| compound | symmetry | theory | largest coupling k² of a plate's longitudinal thickness vibration [%] | largest longitudinal piezoelectric strain coefficient d [pC/N] | largest longitudinal piezoelectric stress coefficient [C/m²] | largest longitudinal piezoelectric voltage coefficient g [mV m/N] | hydrostatic piezoelectric coefficient [pC/N] | largest piezoelectric shear coefficient of any cut [pC/N] |
|---|---|---|---|---|---|---|---|---|
| YBiO2Se | I4mm, no. 107 | r²SCAN | 3.1 | 25.7 | 1.04 | 68.2 | 2.7 | 64.8 |